Simulation summary

With r²SCAN+rVV10, we obtain for a surface Ga atom (bonded to 3 N, and to Cl of the adsorbate; 1.6 Å below the adsorbate-free surface's top heavy atom) beside reacted SiMe3Cl (split into C3H9FSi (with F from the slab, with no bond to the surface) and Cl (on Ga)) on GaN(10-10), with one F on each top Ga and one H on each top N (coverage 1.01 per nm²) (remark: other products may be lower) a shortest Ga-N bond distance of 1.94 angstrom, a Ga-N bond length (max) of 1.95 angstrom and a length of the Ga-Cl bond to the adsorbed species of 2.16 angstrom.